Crystal; Space group; Theory; Theoretical energy gap [eV]
Ga2MgGeO6; R3; BLYP; 3.0